AlCl2(H2O)4⁺ (aq), octahedral structure, 2S + 1 = 1 / B3LYP-D4/C-PCM with no outer waters (remark: a structure keeps a stray imaginary mode) / bond length from Al to Cl 2.256 Å / shortest bond length from Al to water 1.953 Å / longest bond length from Al to water 1.958 Å